Formula  Space group  Theory  States at the Fermi level per eV per atom of its element (Y 4d)  States at the Fermi level per eV per atom of its element (Rh 4d)  States at the Fermi level per eV per atom of its element (Te 5s)  States at the Fermi level per eV per atom of its element (Te 5p)
Rh2Y5Te  I4/mcm  DFT-r2SCAN  0.98  0.42  0.011  0.11